Within r²SCAN+rVV10, La₂HfN₂Te₂ (I4/mmm) is found to have an average volume per atom of 22.3 Å^3/atom.
BaCeN₂ (P6₃/mmc) was studied in PBE, where its net spin moment equals 0.00 μB per atom.
K2CoH7 (P63mc) was studied in PBEsol, where its mass density equals 2.06 g/cc.
Be₇C₂N₂ (Fd-3m) was studied in r2SCAN, where its formation enthalpy equals -0.63 eV/atom.
Tl₃PbInTe₃ (Fmm2) was studied in HSE06, where its calculated direct band gap equals 0.06 eV.
SrSnSiO5 (C2/c) was studied in PBEsol, where its αK_T (PBEsol, 300 K) equals 1.63 MPa/K.
Within r2SCAN, EuRhC2 (Amm2) is found to have an average volume per atom of 14.5 Å^3/atom.
K₂AuInSb₂ (Pmm2) was studied in HSEsol, where its mass density equals 5.18 g/cc.
Within r2SCAN, Y₂Mn₃Ni (R-3m) is found to have a max. atomic moment of 3.69 μ_B, a net magnetization of 0.00 T, an absolute value of the spin polarization at E_F of 0.0 % and an energy change from FM to the most stable non-FM ordering of -95 meV per magnetic atom.
Rb₂BaMo₂O₈ (R-3m) was studied in r2SCAN, where its formation enthalpy equals -2.51 eV/atom.
Sc₂RhIr₄AlB₂ (P2/m) was studied in r2SCAN, where its net spin moment equals 0.00 μB per atom.
Pd3S4Cl2 (P-1) was studied in rev-vdW-DF2, where its mass density equals 4.70 g/cc and its formation energy with respect to competing phases equals 48 meV/atom.
Cd3Hf2O7 (Cmc21) was studied in HSE06, where its average volume per atom equals 12.9 Å^3/atom.
Within r2SCAN, Cs2Pd3F12 (P-4m2) is found to have a net spin moment of 0.01 μB per atom.
BiMnS2Br (C2/m) was studied in r2SCAN, where its max. atomic moment equals 4.39 μ_B, its net magnetization equals 0.00 T and its energy change from FM to the most stable non-FM ordering equals -26 meV per magnetic atom.
MnRuBr₅ (C2/m) was studied in r²SCAN+U+rVV10, where its formation enthalpy equals -0.74 eV/atom.